When the cesium magnesium cadmium arsenide CsMg$_{2}$Cd$_{2}$As$_{3}$ [P4mm] is calculated with WC, the formation energy is -0.5 eV per atom.

When Hf$_{3}$Cr$_{2}$C$_{2}$N$_{3}$ [R3m] is calculated with r²SCAN (remark: doubtful: it includes the strain energy of another functional's geometry), the formation energy is -1.1 eV per atom.

When the Y-Hg-Al compound YHg$_{2}$Al$_{2}$ [I4/mmm] is calculated with PET-MAD-S 1.6 (machine-learned potential), the formation energy is -0.3 eV per atom.

When Mg3Zn3S4Se2 [P3m1] is calculated with LDA (remark: doubtful: it includes the strain energy of another functional's geometry), the formation energy is -1.1 eV per atom.